According to HSE06 hybrid DFT, a (11-20)-oriented surface of Cd2Mg2KAs3 (space group R-3m, rhombohedral) (film thickness 8.8 Å) has an electron affinity of 3.22 eV.
At the r2SCAN meta-GGA level, a (100)-oriented surface of InLi2SbSe4 (space group I-4m2, tetragonal) (film thickness 5.6 Å) shows an electron affinity of 4.10 eV.
At the HSE06 hybrid DFT level, a (001)-oriented surface of RbSb (space group P212121, orthorhombic) (film thickness 12.7 Å) shows an electron affinity of 1.14 eV.
At the r2SCAN meta-GGA level, the (101) surface of LiLuS2 (space group I41/amd) (9.5 Å film) shows an electron affinity of 3.10 eV.
According to DFT-LDA, a (100)-oriented surface of BaRbBr3 (space group Pmmn, orthorhombic) (film thickness 7.3 Å) has an electron affinity of 2.01 eV.
At the HSE06 hybrid DFT level, a freestanding sheet of BiSnSbTe4 (space group P2/m, monoclinic) (2-layer) shows an electron affinity of 4.22 eV.
At the N12-SX level, a (100)-oriented surface of SrTe2 (space group I4/mcm, tetragonal) (film thickness 3.5 Å) shows an electron affinity of 3.24 eV.
According to HSE06 hybrid DFT, the (001) surface of Gd2Te3 (space group Pnma) (11.6 Å film) has an electron affinity of 4.13 eV.